Pd7Ir in Fm-3m | MACE-MPA-0 (machine-learned potential) | softest optical mode frequency at q = 0 (negative if unstable): 87.53 cm^-1
Ta₂WRu₂ in I4mm | PET-OMat-S (machine-learned potential) | softest optical mode frequency at q = 0 (negative if unstable): 70.10 cm^-1
15R-ZnS, (0001) in-plane biaxial strain of +1.6% | r²SCAN | softest optical mode frequency at q = 0 (negative if unstable): 50.05 cm^-1 | mean electronic dielectric constant ε_∞: 5.388 | static refractive index n(0) averaged over directions: 2.321 | birefringence (n_e − n_o): -0.004 [experiment: unstrained ZnS (phase not stated): electronic permittivity 5.13 (square of refractive index), refractive index 2.37 (single value); unstrained ZnS (wurtzite, P63mc): size of the birefringence 0.004 (single crystal, at 1400 nm)]
MoCu₂ in P6/mmm | EAM (force field) | softest optical mode frequency at q = 0 (negative if unstable): -51.88 cm^-1
In₇As₂Bi₅ in R3m | PET-MAD-S 1.6 (machine-learned potential) | softest optical mode frequency at q = 0 (negative if unstable): 17.86 cm^-1
SiC in Cmmm, (001) in-plane biaxial strain of +0.8% | rev-vdW-DF2 | softest optical mode frequency at q = 0 (negative if unstable): 248.0 cm^-1
HfS₃ in P2₁/m | MACE-MPA-0+D3(BJ) (machine-learned potential) | softest optical mode frequency at q = 0 (negative if unstable): 65.48 cm^-1
ordered In₀.₂₅Al₀.₇₅N in P3m1, external pressure of 8 GPa | PBEsol | softest optical mode frequency at q = 0 (negative if unstable): 91.12 cm^-1 | mean phonon thermal conductivity κ_ph at a temperature of 300 K: 99.19 W/m-K | lattice thermal conductivity κ_⊥ (normal to c) at 300 K: 131.1 W/m-K | κ_ph ∥ c at 300 K: 35.39 W/m-K | mean κ_lat of the monoisotopic crystal at T = 300 K: 99.72 W/m-K
Al2PSb in Pmc21, -1% biaxial strain in the (001) plane | PBEsol | softest optical mode frequency at q = 0 (negative if unstable): 48.39 cm^-1 | mean phonon thermal conductivity κ_ph at a temperature of 300 K: 23.70 W/m-K | mean κ_lat of the monoisotopic crystal at T = 300 K: 24.00 W/m-K
Al2BP2As in P3m1 | PBEsol | softest optical mode frequency at q = 0 (negative if unstable): 86.88 cm^-1
BiYO₃ in R-3 | LDA | softest optical mode frequency at q = 0 (negative if unstable): 108.4 cm^-1
ordered MnS₀.₅Te₀.₅ in Pmn2₁, external pressure of 1.5 GPa | PBEsol | softest optical mode frequency at q = 0 (negative if unstable): 37.92 cm^-1